Task: estimate the HSE result for NiGeF6 (R-3, No. 148).
Answer: calculated band gap 6.4 eV

Q: What does r²SCAN give for LaScZn17 (R3m, No. 160)?
A: The calculated band gap is 0.0 eV.

Q: What does r²SCAN give for Ta2NiSi (Amm2, No. 38)?
A: The calculated band gap is 0.0 eV.

Task: estimate the HSE result for BiRh(SeO3)3 (P212121).
Answer: calculated band gap 3.4 eV

Q: What does r2SCAN+rVV10 give for Tl2CdGeO4 (Pmn21, No. 31)?
A: The calculated band gap is 1.5 eV.

Task: estimate the r²SCAN result for Rb3AuGe4 (Pmmn, No. 59).
Answer: calculated band gap 1.1 eV

Task: estimate the r²SCAN result for Zr10Ga6C (P-31m).
Answer: calculated band gap 0.0 eV

Task: estimate the HSE result for BaY(BO3)2 (R-3).
Answer: calculated band gap 0.0 eV